1. Sc6ZrTiO2 (Cm): PBEsol+DMFT largest screened d-shell local moment in the paramagnetic phase 0.504 μB, max. d-shell μ_inst 1.758 μB, effective mass enhancement 1.107
2. Ni3O4 (Cmmm), +3% biaxial strain in the (001) plane, other dimensions held: PBEsol+DMFT largest screened d-shell local moment in the paramagnetic phase 1.857 μB, max. d-shell μ_inst 1.899 μB
3. TiTaRe3 (Fmm2): PBEsol+DMFT largest screened d-shell local moment in the paramagnetic phase 0.032 μB, max. d-shell μ_inst 1.593 μB, effective mass enhancement 1.024
4. Fe3CoPt2 (P2/m), (010) in-plane biaxial strain of -1.2%: PBEsol+DMFT largest screened d-shell local moment in the paramagnetic phase 2.392 μB, max. d-shell μ_inst 2.690 μB
5. SrMoFeP2 (I-4m2): PBEsol+DMFT largest screened d-shell local moment in the paramagnetic phase 1.638 μB, max. d-shell μ_inst 2.216 μB
6. TiPt2Se3Te3 (P31m): PBEsol+DMFT largest screened d-shell local moment in the paramagnetic phase 0.000 μB, max. d-shell μ_inst 1.497 μB
7. VFeIrNi (Pmmm), (001) in-plane biaxial strain of +1%: PBEsol+DMFT largest screened d-shell local moment in the paramagnetic phase 1.069 μB, max. d-shell μ_inst 2.055 μB, effective mass enhancement 2.041
8. γ-trititanium pentaoxide, -3.6% uniaxial deformation along [100], cell otherwise fixed: PBEsol+DMFT largest screened d-shell local moment in the paramagnetic phase 0.389 μB, max. d-shell μ_inst 1.338 μB, effective mass enhancement 1.509
9. Ba3Ni2O6 (I4/mmm), (100) in-plane biaxial strain of -2.4%: PBEsol+DMFT largest screened d-shell local moment in the paramagnetic phase 0.876 μB, max. d-shell μ_inst 1.464 μB, effective mass enhancement 2.677
10. FeCu12In3 (P4/mmm), +4.5% uniaxial strain along [100], other dimensions held: PBEsol+DMFT largest screened d-shell local moment in the paramagnetic phase 2.447 μB, max. d-shell μ_inst 2.647 μB
11. ferberite (ferrous tungstate), (001)-plane biaxial strain: +2.25%, cell clamped out of plane: PBEsol+DMFT largest screened d-shell local moment in the paramagnetic phase 3.820 μB, max. d-shell μ_inst 3.848 μB
12. D022 niobium trialuminide: PBEsol+DMFT largest screened d-shell local moment in the paramagnetic phase 0.054 μB, max. d-shell μ_inst 1.700 μB, effective mass enhancement 1.087
13. Co4Ni5Pt (Amm2): PBEsol+DMFT largest screened d-shell local moment in the paramagnetic phase 1.165 μB, max. d-shell μ_inst 1.724 μB, effective mass enhancement 2.579
14. Mn2AlB2 MAB phase (Cmmm), +2.4% biaxial strain in the (100) plane, other dimensions held: PBEsol+DMFT largest screened d-shell local moment in the paramagnetic phase 0.609 μB, max. d-shell μ_inst 1.931 μB, effective mass enhancement 1.765
15. HfZrMn3Ge4 (Fmm2): PBEsol+DMFT largest screened d-shell local moment in the paramagnetic phase 2.128 μB, max. d-shell μ_inst 2.712 μB
16. Fe2PtNi3 (P4/mmm), -0.8% biaxial strain in the (001) plane: PBEsol+DMFT largest screened d-shell local moment in the paramagnetic phase 2.299 μB, max. d-shell μ_inst 2.633 μB
17. Ti2NbMoC3 (Cm): PBEsol+DMFT largest screened d-shell local moment in the paramagnetic phase 0.079 μB, max. d-shell μ_inst 1.736 μB, effective mass enhancement 1.087
18. Mn3Co4Al (Cmmm), ordered Cmmm structure with 33% unlike-atom pairs: PBEsol+DMFT largest screened d-shell local moment in the paramagnetic phase 3.231 μB, max. d-shell μ_inst 3.463 μB
19. Fe3As (Pm-3m): PBEsol+DMFT largest screened d-shell local moment in the paramagnetic phase 1.907 μB, max. d-shell μ_inst 2.402 μB, effective mass enhancement 5.339
20. VSi2C3 (Cmc2_1), ordered Cmc21 structure with 56% unlike-atom pairs: PBEsol+DMFT largest screened d-shell local moment in the paramagnetic phase 0.703 μB, max. d-shell μ_inst 1.817 μB, effective mass enhancement 1.657
21. Ti2Rh2Co2ZnAl (P-4m2): PBEsol+DMFT largest screened d-shell local moment in the paramagnetic phase 0.287 μB, max. d-shell μ_inst 1.577 μB, effective mass enhancement 1.385
22. PdCo2PtSn2 (P3m1), in the PdCo2PtGe2 lattice: PBEsol+DMFT largest screened d-shell local moment in the paramagnetic phase 0.297 μB, max. d-shell μ_inst 1.358 μB, effective mass enhancement 1.489
23. RuNi5Cu4 (P4/mmm): PBEsol+DMFT largest screened d-shell local moment in the paramagnetic phase 0.287 μB, max. d-shell μ_inst 1.568 μB, effective mass enhancement 1.726
24. Hf3Fe2Ni (P4/mmm): PBEsol+DMFT largest screened d-shell local moment in the paramagnetic phase 0.279 μB, max. d-shell μ_inst 1.680 μB, effective mass enhancement 1.301